Calculated properties

PBEsol predicts that the V_Ti^0 defect (next to 4 Mo, 4 Pt and 6 Ti) in Ti3Mo2Pt (P4/mmm) (24-atom simulation cell, with respect to the elemental phases) has a defect formation energy of 3.50 eV.

PBEsol predicts that the (100) face of Ni8SnAs2 (P-1) (8.2 Å thin film) has an E_surf of 1.55 J/m^2.

r2SCAN predicts that the V_Ru^0 defect in Ti2Ru (Cmcm) (cell size N_atoms = 36) has a mean outward relaxation of the nearest neighbours around the defect of -0.068 Å and a max. displacement of host atoms of 0.132 Å.

PBEsol predicts that the (11-20) face of wurtzite CuH (4.2 Å thin film) has an E_surf of 0.72 J/m^2.